Q: What does r2SCAN meta-GGA give for orthorhombic Mn2HoCaO6 in Pmn21, No. 31 (remark: 4f levels left out)?
A: The calculated band gap on the k-point mesh, which may exceed the true gap (0 if below 0.1 eV) is 0.00 eV.

Q: What does PBE+U give for tetragonal FeCa2Ge2O7 in P-421m, No. 113?
A: The calculated band gap on the k-point mesh, which may exceed the true gap (0 if below 0.1 eV) is 1.66 eV.

Task: estimate the PBE+U result for orthorhombic Ga2Cr3InO9 in Cmcm, No. 63.
Answer: calculated band gap on the k-point mesh, which may exceed the true gap (0 if below 0.1 eV) 0.00 eV

Task: estimate the r2SCAN meta-GGA result for CoZn4O5 in P3m1.
Answer: calculated band gap on the k-point mesh, which may exceed the true gap (0 if below 0.1 eV) 0.00 eV

Task: estimate the GGA-PBE result for cubic Ni8Mn8Zr6Ge7 in Fm-3m, No. 225.
Answer: calculated band gap on the k-point mesh, which may exceed the true gap (0 if below 0.1 eV) 0.00 eV

Task: estimate the r2SCAN meta-GGA result for Ba3ScNiO6 in R-3c.
Answer: calculated band gap on the k-point mesh, which may exceed the true gap (0 if below 0.1 eV) 0.00 eV

Q: What does PBE+U give for rhombohedral Ga2Co15Gd2 in R-3m, No. 166?
A: The calculated band gap on the k-point mesh, which may exceed the true gap (0 if below 0.1 eV) is 0.00 eV.

Q: What does PBE+U give for trigonal VMn2Cs3O8 in P-3m1, No. 164?
A: The calculated band gap on the k-point mesh, which may exceed the true gap (0 if below 0.1 eV) is 0.77 eV.

Task: estimate the r2SCAN meta-GGA result for monoclinic Cr4Nd3LaO12 in Pm, No. 6 (remark: 4f levels left out).
Answer: calculated band gap on the k-point mesh, which may exceed the true gap (0 if below 0.1 eV) 2.35 eV

Task: estimate the PBE+U result for orthorhombic VPbBO4 in Cmce, No. 64.
Answer: calculated band gap on the k-point mesh, which may exceed the true gap (0 if below 0.1 eV) 1.37 eV

Q: What does PBE+U give for Eu2YMn in Pnma?
A: The calculated band gap on the k-point mesh, which may exceed the true gap (0 if below 0.1 eV) is 0.00 eV.

Q: What does PBE+U give for trigonal Co2Rb2Si2O7 in P-31m, No. 162?
A: The calculated band gap on the k-point mesh, which may exceed the true gap (0 if below 0.1 eV) is 0.13 eV.

Q: What does GGA-PBE give for monoclinic Co11MnTb2P7 in Pm, No. 6 (remark: 4f levels left out)?
A: The calculated band gap on the k-point mesh, which may exceed the true gap (0 if below 0.1 eV) is 0.00 eV.

Q: What does r2SCAN meta-GGA give for monoclinic Ni2Na7RbO6 in C2/m, No. 12?
A: The calculated band gap on the k-point mesh, which may exceed the true gap (0 if below 0.1 eV) is 0.99 eV.

Q: What does PBE+U give for Rb2Ni3Ge5O14 in P-1?
A: The calculated band gap on the k-point mesh, which may exceed the true gap (0 if below 0.1 eV) is 1.72 eV.

Q: What does r2SCAN meta-GGA give for Rb2K2Cr2O5 in P21/c?
A: The calculated band gap on the k-point mesh, which may exceed the true gap (0 if below 0.1 eV) is 0.13 eV.